Calculated properties

r2SCAN predicts that an O atom (of a hydroxyl; neighbours In at 2.15 Å (which has 5 O), In at 2.22 Å (7 O); H at 0.980 Å; 0.98 Å from the defect) at interstitial H (charge -1; as a hydroxyl; nearest metals Zn at 2.4 Å, In at 2.7 Å, In at 2.8 Å, Ga at 2.9 Å and In at 3.1 Å) in amorphous In-Ga-Zn-O (In:Ga:Zn = 2:2:1) (remark: such values missed their lab check; a learned potential made the glass; metals trap two of the electrons, and in HSE06 such forms are almost never as stable as charge +1; the sign means little, as η is near 1) has a ¹⁷O QCC (C_Q) of -5.20 MHz and an asymmetry parameter η of the electric field gradient tensor of 0.89.
r2SCAN predicts that an O atom (bonded to 3 In and 1 Ga; to 2 In and 1 Ga without the defect; 1.91 Å from the defect) at interstitial H (charge -1; as a hydroxyl; nearest metals In at 2.4 Å, In at 2.6 Å, In at 2.6 Å, Ga at 2.7 Å and In at 3.0 Å) in amorphous In-Ga-Zn-O (In:Ga:Zn = 5:1:3) (remark: such values missed their lab check; a learned potential made the glass; the structure isn't a minimum in HSE06; it may ionize in a larger cell; metals trap two of the electrons, and in HSE06 such forms are almost never as stable as charge +1) has a ¹⁷O QCC (C_Q) of 4.52 MHz and an asymmetry parameter η of the electric field gradient tensor of 0.14.
LAK on r2SCAN geometries predicts that an O atom (bonded to 2 Ga and 1 Zn; 3.14 Å from the defect) at an O vacancy (charge 0; the missing O was bonded to 1 In, 1 Ga and 1 Zn; nearest metals In at 1.5 Å, Zn at 1.7 Å, Ga at 2.7 Å, Zn at 2.9 Å and Zn at 3.5 Å) in amorphous InGaZnO4 of low density (4.75 g/cm³) (remark: such values missed their lab check; a learned potential made the glass; includes a lasting rearrangement of the glass) has a ¹⁷O QCC (C_Q) of 4.39 MHz.
HSE06 on r2SCAN geometries gives an O atom (bonded to 1 In and 3 Zn; 3.96 Å from the defect) at interstitial H (charge -1; as a hydroxyl; nearest metals Zn at 2.5 Å, In at 2.5 Å, Zn at 2.6 Å, Zn at 2.6 Å and In at 2.7 Å) in amorphous In-Ga-Zn-O (In:Ga:Zn = 1:1:4) (remark: such values missed their lab check; a learned potential made the glass; it may ionize in a larger cell; metals trap two of the electrons, and in HSE06 such forms are almost never as stable as charge +1; includes a lasting rearrangement of the glass) a ¹⁷O QCC (C_Q) of 2.54 MHz.
HSE06 on r2SCAN geometries predicts that an O atom (bonded to 4 In at 2.12 to 2.31 Å) in amorphous In-Ga-Zn-O (In:Ga:Zn = 4:1:1) (quenched structure 1, no defects) (remark: such values missed their lab check; a learned potential made the glass) has a ¹⁷O QCC (C_Q) of 2.83 MHz.
r2SCAN with semicore states gives an O atom (bonded to 1 In, 1 Ga and 1 Zn at 1.82 to 2.09 Å) in amorphous In-Ga-Zn-O (In:Ga:Zn = 1:3:2) (quenched structure 2, no defects) (remark: such values missed their lab check; a learned potential made the glass) a ¹⁷O QCC (C_Q) of 5.31 MHz.
r2SCAN predicts that an O atom (bonded to 2 In and 1 Ga; 2.74 Å from the defect) at an O vacancy (charge 0; the missing O was bonded to 2 Ga and 1 Zn; nearest metals Zn at 1.5 Å, Ga at 1.6 Å, Ga at 2.3 Å, Ga at 2.5 Å and Ga at 3.4 Å) in amorphous In-Ga-Zn-O (In:Ga:Zn = 2:1:1) (remark: such values missed their lab check; a learned potential made the glass) has a ¹⁷O QCC (C_Q) of 3.49 MHz and an asymmetry parameter η of the electric field gradient tensor of 0.32.
LAK on r2SCAN geometries predicts that an O atom (bonded to 2 In, 1 Ga and 1 Zn; 3.05 Å from the defect) at an O vacancy holding one H (charge +1; as H on metal; the missing O was bonded to 1 In and 3 Zn; nearest metals Zn at 1.8 Å, In at 2.1 Å, Zn at 2.4 Å, Zn at 2.4 Å and In at 3.6 Å) in amorphous In-Ga-Zn-O (In:Ga:Zn = 5:1:6) (remark: such values missed their lab check; a learned potential made the glass) has a ¹⁷O QCC (C_Q) of 1.64 MHz.
HSE06 on r2SCAN geometries predicts that an O atom (bonded to 2 In and 1 Ga; 3.98 Å from the defect) at interstitial H (charge -1; as H on metal; nearest metals Zn at 1.7 Å, In at 1.9 Å, In at 3.0 Å, In at 3.3 Å and Ga at 3.4 Å) in amorphous In-Ga-Zn-O (In:Ga:Zn = 3:1:1) (remark: such values missed their lab check; a learned potential made the glass; usually not the lowest form at this charge) has a ¹⁷O QCC (C_Q) of 5.26 MHz.
HSE06 on r2SCAN geometries predicts that an O atom (bonded to 4 In; 2.45 Å from the defect) at interstitial H (charge -1; as H on metal; nearest metals In at 1.8 Å, In at 2.3 Å, In at 2.5 Å, In at 2.5 Å and In at 3.2 Å) in a-In₂O₃ (remark: such values missed their lab check; a learned potential made the glass; usually not the lowest form at this charge) has a ¹⁷O QCC (C_Q) of 2.06 MHz.
HSE06 on r2SCAN geometries gives an O atom (bonded to 3 Ga; 3.84 Å from the defect) at interstitial H (charge -1; as a hydroxyl; nearest metals Ga at 2.4 Å, Ga at 2.7 Å, Ga at 3.6 Å, Ga at 3.7 Å and Ga at 3.7 Å) in a-Ga₂O₃ (remark: such values missed their lab check; a learned potential made the glass; metals trap two of the electrons, and in HSE06 such forms are almost never as stable as charge +1) a ¹⁷O QCC (C_Q) of 5.52 MHz.
r2SCAN gives an O atom (bonded to 2 In and 2 Zn; 3.33 Å from the defect) at an O vacancy (charge 0; the missing O was bonded to 2 In and 2 Zn; nearest metals In at 1.7 Å, In at 2.2 Å, Zn at 2.2 Å, Zn at 2.6 Å and In at 3.4 Å) in amorphous In-Ga-Zn oxide (In:Ga:Zn = 4:2:3) (remark: such values missed their lab check; a learned potential made the glass; the sign means little, as η is near 1) a ¹⁷O QCC (C_Q) of -0.59 MHz and an asymmetry parameter η of the electric field gradient tensor of 0.91.
LAK on r2SCAN geometries gives an O atom (bonded to 1 In and 2 Ga; 3.72 Å from the defect) at an O vacancy (charge 0; the missing O was bonded to 3 Ga; nearest metals Ga at 1.4 Å, Ga at 1.5 Å, Ga at 2.3 Å, Ga at 2.7 Å and Ga at 3.4 Å) in a-In-Ga-O (cation ratio In:Ga = 1:5) (remark: such values missed their lab check; a learned potential made the glass; includes a lasting rearrangement of the glass) a ¹⁷O QCC (C_Q) of 4.44 MHz.
LAK on r2SCAN geometries gives an O atom (bonded to 1 Ga and 3 Zn; 2.99 Å from the defect) at an O vacancy holding two H (charge 0; as two H on metals; the missing O was bonded to 1 Ga and 3 Zn; nearest metals Ga at 1.9 Å, Zn at 2.0 Å, Zn at 2.0 Å, Zn at 2.3 Å and Ga at 3.4 Å) in amorphous In-Ga-Zn-O (In:Ga:Zn = 1:3:6) (remark: such values missed their lab check; a learned potential made the glass) a ¹⁷O QCC (C_Q) of -2.68 MHz.
LAK on r2SCAN geometries gives an O atom (bonded to 1 In and 2 Ga at 1.86 to 2.17 Å) in amorphous In-Ga-Zn-O (In:Ga:Zn = 3:1:2) (quenched structure 1, no defects) (remark: such values missed their lab check; a learned potential made the glass) a ¹⁷O QCC (C_Q) of 5.97 MHz.
HSE06 on r2SCAN geometries predicts that an O atom (bonded to 3 In and 1 Zn; 3.81 Å from the defect) at an O vacancy (charge 0; the missing O was bonded to 2 In and 2 Ga; nearest metals In at 2.1 Å, In at 2.1 Å, Ga at 2.1 Å, Ga at 2.4 Å and In at 3.5 Å) in amorphous In-Ga-Zn-O (In:Ga:Zn = 3:2:1) (remark: such values missed their lab check; a learned potential made the glass) has a ¹⁷O QCC (C_Q) of 3.97 MHz.
r2SCAN gives an O atom (bonded to 3 In and 1 Zn; 2.47 Å from the defect) at interstitial H (charge -1; as H on metal; nearest metals Zn at 1.7 Å, In at 2.0 Å, Zn at 2.7 Å, In at 2.8 Å and In at 3.2 Å) in a-In-Zn-O (cation ratio In:Zn = 2:1) (remark: such values missed their lab check; a learned potential made the glass; usually not the lowest form at this charge) a ¹⁷O QCC (C_Q) of 2.82 MHz and an asymmetry parameter η of the electric field gradient tensor of 0.73.
HSE06 on r2SCAN geometries predicts that an O atom (bonded to 2 In and 1 Ga; 2.92 Å from the defect) at an O vacancy holding one H (charge +1; as H on metal; the missing O was bonded to 1 In, 2 Ga and 1 Zn; nearest metals Ga at 1.8 Å, Ga at 2.1 Å, In at 2.2 Å, Zn at 2.4 Å and Zn at 3.6 Å) in amorphous In-Ga-Zn-O (In:Ga:Zn = 1:2:1) (remark: such values missed their lab check; a learned potential made the glass) has a ¹⁷O QCC (C_Q) of 4.42 MHz.
LAK on r2SCAN geometries gives an O atom (bonded to 1 In and 2 Ga; 2.69 Å from the defect) at an O vacancy holding two H (charge 0; as two H on metals; the missing O was bonded to 3 Ga; nearest metals Ga at 1.8 Å, Ga at 2.0 Å, Ga at 2.4 Å, Ga at 2.8 Å and Zn at 3.2 Å) in amorphous In-Ga-Zn-O (In:Ga:Zn = 1:4:1) (remark: such values missed their lab check; a learned potential made the glass) a ¹⁷O QCC (C_Q) of 5.56 MHz.
HSE06 on r2SCAN geometries gives an O atom (bonded to 3 In and 1 Zn; 2.56 Å from the defect) at interstitial H (charge +1; as a hydroxyl; nearest metals Ga at 2.4 Å, In at 2.6 Å, In at 2.7 Å, In at 2.8 Å and In at 3.1 Å) in amorphous In-Ga-Zn-O (In:Ga:Zn = 2:1:3) (remark: such values missed their lab check; a learned potential made the glass) a ¹⁷O QCC (C_Q) of -2.34 MHz.
HSE06 on r2SCAN geometries predicts that an O atom (of a hydroxyl; neighbours Zn at 1.97 Å (which has 4 O), Zn at 2.07 Å (4 O), Zn at 2.15 Å (4 O); H at 1.006 Å; 1.01 Å from the defect) at interstitial H (charge +1; as a hydroxyl; nearest metals Zn at 2.4 Å, Zn at 2.5 Å, Zn at 2.6 Å, In at 2.7 Å and Zn at 2.8 Å) in amorphous In-Zn oxide (In:Zn = 1:3) (remark: such values missed their lab check; a learned potential made the glass; includes a lasting rearrangement of the glass) has a ¹⁷O QCC (C_Q) of -4.29 MHz and an asymmetry parameter η of the electric field gradient tensor of 0.38.
HSE06 on r2SCAN geometries gives an O atom (bonded to 2 In and 2 Zn at 2.02 to 2.19 Å) in amorphous In-Ga-Zn oxide (In:Ga:Zn = 2:1:2) (defect-free, quenched sample 2) (remark: such values missed their lab check; a learned potential made the glass) a ¹⁷O QCC (C_Q) of 3.56 MHz.
HSE06 on r2SCAN geometries predicts that an O atom (bonded to 2 In and 2 Zn; 2.90 Å from the defect) at an O vacancy holding one H (charge -1; as H on metal; the missing O was bonded to 4 Zn; nearest metals Zn at 1.8 Å, Zn at 1.9 Å, Zn at 2.4 Å, Zn at 2.6 Å and Zn at 3.2 Å) in amorphous In-Zn oxide (In:Zn = 1:5) (remark: such values missed their lab check; a learned potential made the glass; it may ionize in a larger cell; metals trap two of the electrons, and in HSE06 such forms are almost never as stable as charge +1; the sign means little, as η is near 1) has a ¹⁷O QCC (C_Q) of 2.52 MHz.
HSE06 on r2SCAN geometries gives an O atom (bonded to 2 In and 2 Zn; 2.55 Å from the defect) at interstitial H (charge -1; as H on metal; nearest metals In at 1.8 Å, Ga at 1.8 Å, Zn at 2.8 Å, Ga at 3.0 Å and In at 3.1 Å) in amorphous In-Ga-Zn-O (In:Ga:Zn = 2:3:1) (remark: such values missed their lab check; a learned potential made the glass; usually not the lowest form at this charge) a ¹⁷O QCC (C_Q) of 1.22 MHz.